{"compound": "(Sr, Si)-codoped AlN in the rocksalt structure (4.17% and 4.17% of cation sites, respectively)", "system": "fully relaxed, single Al44Sr2Si2N48 SQS", "method": "r²SCAN", "remark": "not checked against measurements", "cell length a [Å]": 4.099}